[r2SCAN+rVV10] bare Ru(0001), full inhibitor layer of hexafluoroacetylacetone (enol) (bound by Hhfac → C5HO2F6* + ½ H2), 1.57 nm² cell, 2.5 molecules per nm²: mean length of the O-Ru bonds to the surface = 2.15 Å, mean length of the C-Ru bonds to the surface = 2.24 Å, mean Bader charge of a molecule's largest adsorbed fragment = -1.22 e, change in the cell's dipole moment from the uninhibited surface (positive if its positive end points outward) = -0.36 e Å